Simulation summary

When Se-substituted R3m InGaZnO4 (O-site fraction 1.56%, dopant density 7.7×10²⁰ cm⁻³) (Ga, Zn in separate layers, ordered array of neutral dopants, site adjacent to 1 Ga and 3 Zn atoms, undoped-host r2SCAN cell, site point group 3m, SOC off) is calculated with LAK on r²SCAN geometries (remark: not checked against measurements; another form is close in energy, and other methods may prefer it; the valence band edge is ill-defined), the theoretical centre of gravity of the impurity band in the band gap above the top of the valence band is 0.30 eV, the theoretical lowest energy of the dopant-induced band in the gap, referenced to the top of the valence band is 0.14 eV, the theoretical in-gap impurity band top (VBM = 0) is 0.42 eV, the in-gap impurity band (IB) occupancy is 100 %, the in-gap IB weight on Se is 32 % and the in-gap IB weight on the NN atoms of Se is 17 %. When Zn2SnO4 (P4122) with Ge on 12.5% of the Zn sites (3.1×10²¹ cm⁻³) (periodic array of neutral dopants, site beside 4 O, at the undoped r2SCAN lattice, site symmetry 2, no spin-orbit coupling) is calculated with TASK on r²SCAN geometries (remark: not checked against measurements; another form is close in energy, and other methods may prefer it), the theoretical centre of gravity of the impurity band in the band gap above the top of the valence band is 2.15 eV, the theoretical lowest energy of the dopant-induced band in the gap, referenced to the top of the valence band is 1.20 eV, the theoretical in-gap impurity band top (VBM = 0) is 2.64 eV, the in-gap impurity band (IB) occupancy is 100 %, the in-gap IB weight on Ge is 32 % and the in-gap IB weight on the NN atoms of Ge is 50 %. When Sb-site-doped GaSb (F-43m) with 5.5×10²⁰ O atoms per cm³ (3.12% of that sublattice) (neutral dopant array, unrelaxed cell (undoped r2SCAN+rVV10 lattice), site symmetry 3m, SOC off) is calculated with TASK on r²SCAN geometries (remark: not checked against measurements; another form is close in energy, and other methods may prefer it; its carriers are neither clearly free nor bound), the theoretical centre of gravity of the impurity band in the band gap above the top of the valence band is 0.77 eV, the theoretical lowest energy of the dopant-induced band in the gap, referenced to the top of the valence band is 0.08 eV, the theoretical in-gap impurity band top (VBM = 0) is 1.00 eV, the in-gap impurity band (IB) occupancy is 50 %, the in-gap IB weight on O is 4 % and the in-gap IB weight on the NN atoms of O is 28 %. When In2O3 (Ia-3) doped with bismuth to 9.5×10²⁰ cm⁻³ (3.12% of the indium sites) (periodic supercell, dopant charge state q = 0, site next to 6 O, undoped r2SCAN cell parameters, site point group -3, SOC not included) is calculated with LAK on r²SCAN geometries (remark: not checked against measurements; another form is close in energy, and other methods may prefer it), the theoretical centre of gravity of the impurity band in the band gap above the top of the valence band is 1.01 eV, the theoretical lowest energy of the dopant-induced band in the gap, referenced to the top of the valence band is 0.80 eV, the theoretical in-gap impurity band top (VBM = 0) is 1.07 eV, the in-gap impurity band (IB) occupancy is 100 %, the in-gap IB weight on Bi is 24 % and the in-gap IB weight on the NN atoms of Bi is 59 %. When F-doped GaN (P63mc, 6.25% of N sites substituted, 2.7×10²¹ cm⁻³) (neutral dopants repeated periodically, r2SCAN lattice constants of the undoped host, site symmetry m (Cs), SOC neglected) is calculated with TASK on r²SCAN geometries (remark: not checked against measurements; another form is close in energy, and other methods may prefer it), the theoretical centre of gravity of the impurity band in the band gap above the top of the valence band is 1.52 eV, the theoretical lowest energy of the dopant-induced band in the gap, referenced to the top of the valence band is 0.69 eV, the theoretical in-gap impurity band top (VBM = 0) is 1.91 eV, the in-gap impurity band (IB) occupancy is 100 %, the in-gap IB weight on F is 10 % and the in-gap IB weight on the NN atoms of F is 45 %. We ran TASK on r²SCAN geometries on 4H-SiC (P63mc) doped with oxygen to 1.3×10²¹ cm⁻³ (2.78% of the carbon sites) (ordered neutral k-site dopants, 4 Si neighbors, undoped-host lattice (r2SCAN), site sym. m, w/o SOC) (remark: not checked against measurements; another form is close in energy, and other methods may prefer it) and found that its theoretical centre of gravity of the impurity band in the band gap above the top of the valence band is 1.32 eV, its theoretical lowest energy of the dopant-induced band in the gap, referenced to the top of the valence band is 1.10 eV, its theoretical in-gap impurity band top (VBM = 0) is 1.48 eV, its in-gap impurity band (IB) occupancy is 100 %, its in-gap IB weight on O is 18 % and its in-gap IB weight on the NN atoms of O is 38 %. We ran HSE06 on r²SCAN+rVV10 geometries on 2H-MoS2 (P63/mmc) with Si on 2.08% of the S sites (7.7×10²⁰ cm⁻³) (bulk layered crystal, periodic array of neutral dopants, at the undoped r2SCAN+rVV10 lattice, no spin-orbit coupling) (remark: not checked against measurements; the valence band edge is ill-defined) and found that its theoretical centre of gravity of the impurity band in the band gap above the top of the valence band is 0.52 eV, its theoretical lowest energy of the dopant-induced band in the gap, referenced to the top of the valence band is 0.48 eV, its theoretical in-gap impurity band top (VBM = 0) is 0.67 eV, its in-gap impurity band (IB) occupancy is 0.0 %, its in-gap IB weight on Si is 24 % and its in-gap IB weight on the NN atoms of Si is 24 %. We ran HSE06 on r²SCAN geometries on sulfur-doped R3m InGaZnO4 with a dopant concentration of 1.4×10²¹ cm⁻³ (2.78% of the oxygen sites) (Ga and Zn separated into different layers, periodic neutral dopants, 1Ga+3Zn neighbor site, undoped r2SCAN lattice parameters, site sym. m, w/o SOC) (remark: not checked against measurements; another form is close in energy, and other methods may prefer it; the valence band edge is ill-defined) and found that its theoretical centre of gravity of the impurity band in the band gap above the top of the valence band is 0.30 eV, its theoretical lowest energy of the dopant-induced band in the gap, referenced to the top of the valence band is 0.17 eV, its theoretical in-gap impurity band top (VBM = 0) is 0.47 eV, its in-gap impurity band (IB) occupancy is 100 %, its in-gap IB weight on S is 31 % and its in-gap IB weight on the NN atoms of S is 16 %. We ran LAK on r²SCAN geometries on tellurium-doped diamond (Fd-3m, 0.781% of C sites substituted, 1.4×10²¹ cm⁻³) (non-SOC calculation, ordered array of charge-neutral dopants, undoped r2SCAN cell parameters, dopant point group 3m) (remark: not checked against measurements; another form is close in energy, and other methods may prefer it) and found that its theoretical centre of gravity of the impurity band in the band gap above the top of the valence band is 3.93 eV, its theoretical lowest energy of the dopant-induced band in the gap, referenced to the top of the valence band is 3.65 eV, its theoretical in-gap impurity band top (VBM = 0) is 4.10 eV, its in-gap impurity band (IB) occupancy is 100 %, its in-gap IB weight on Te is 36 % and its in-gap IB weight on the NN atoms of Te is 31 %.